Computed values

An interstitial N atom (N_i) in gallium monoarsenide (charge 0, spin 1/2, about C2v symmetry, nucleus: Ga with 4 As at 2.41 to 2.44 Å, 2.41 Å from the atom with the most spin, mean of 2 alike) was studied in HSE (remark: the isotropic part lacks core polarization), where its isotropic ⁶⁹Ga hyperfine coupling a equals -46.8 MHz and its axial ⁶⁹Ga hyperfine coupling b (A∥ = a + 2b) equals -2.60 MHz.